Simulation summary

| Crystal | Symmetry | observed | Method | Result |
|---|---|---|---|---|
| c-N4Zr3 | I-43d, no. 220 | N4Zr3 (phase not stated): refractive index 3.2 | r2SCAN shifted to the HSE06 gap | long-wavelength index of refraction 3.18; ε∞ 10.1; refractive index at a wavelength of 589 nm 3.45; photon energy hν at the 1 per micron onset of direct absorption 2.53 eV; theoretical absorption edge offset above Eg 0.97 eV; photon energy hν at the 10 per micron onset of direct absorption 3.22 eV |
| InO6V2 | P-1, no. 2 | - | r2SCAN+U shifted to the HSE06 gap | long-wavelength index of refraction 2.38; ε∞ 5.65; refractive index at a wavelength of 589 nm 2.63; long-wavelength birefringence 0.251; Δn at 589 nm 0.456; photon energy hν at the 1 per micron onset of direct absorption 2.33 eV |
| Au2O6S | Pc, no. 7 | - | r2SCAN shifted to the HSE06 gap | long-wavelength index of refraction 2.16; ε∞ 4.69; refractive index at a wavelength of 589 nm 2.29; long-wavelength birefringence 0.375; Δn at 589 nm 0.466; photon energy hν at the 1 per micron onset of direct absorption 2.74 eV |
| C24H26N4O14Zn | P-1, no. 2 | - | r2SCAN+rVV10 shifted to the HSE06 gap | long-wavelength index of refraction 1.79; ε∞ 3.20; refractive index at a wavelength of 589 nm 1.85; long-wavelength birefringence 0.462; Δn at 589 nm 0.548; Abbe number 15 |